Hf4ZnC2Bi (space group P-6m2)
functional: r²SCAN
nearest-neighbour Hf–C distance: 2.27 Å
nearest-neighbour Hf–Zn distance: 2.95 Å
nearest-neighbour Hf–Bi distance: 3.11 Å